Crystal  Space group  Case  Functional  Atomic volume [A^3/atom]
Nb3Te2  I4/mmm  +2% biaxial strain in the (001) plane  HSE06+D3(BJ)  21.0